Simulation summary

According to r2SCAN ΔSCF on r2SCAN+rVV10 geometries, a surface Ru atom (bonded to H and 9 Ru, and to C and Si of the adsorbate; 0.1 Å above the adsorbate-free surface's top heavy atom; one of 2 alike) beside the adsorbed product of the step SiMe3(NMe2) → SiMe3* + NMe2* on Ru(0001) (clean surface) (at a coverage of 0.99/nm²) (remark: its lab check passed, but had no case like this; the product may have lower forms) has a Ru 3d5/2 core-level binding energy relative to E$_F$ (calibrated against one experimental peak) of 279.74 eV, a Ru 3d5/2 chemical shift referenced to the substrate's own Ru 3d5/2 line of -0.26 eV, an initial-state part of BE(Ru 3d5/2) − BE(substrate Ru 3d5/2) of -0.21 eV and a final-state relaxation term in BE(Ru 3d5/2) − BE(substrate Ru 3d5/2) of -0.05 eV.